First-principles data

[PBE] BaSrCaMgSi2O8 [P3m1], +3% uniaxial strain along [0001], other dimensions held: mean distance to the nearest neighbour = 1.871 Å, shortest distance from Si to its first shell of neighbours = 1.622 Å, longest distance from Si to its first shell of neighbours = 1.661 Å
[PBE] V6SnSb [Pm-3], +2% biaxial (110) strain at constant perpendicular cell length: mean distance to the nearest neighbour = 2.539 Å, shortest distance from V to its first shell of neighbours = 2.429 Å, longest distance from V to its first shell of neighbours = 3.104 Å
[r²SCAN+rVV10] AlB3N2As2 [P3m1], with the lattice vectors of AlB3N2P2: mean distance to the nearest neighbour = 1.890 Å, mean distance from the As site to its first shell of neighbours = 2.617 Å
[PBEsol] AlB2-type NbB2 [P6/mmm], +2.4% biaxial strain in the (0001) plane, other dimensions held: mean distance to the nearest neighbour = 2.040 Å, shortest distance from B to its first shell of neighbours = 1.830 Å, longest distance from B to its first shell of neighbours = 1.830 Å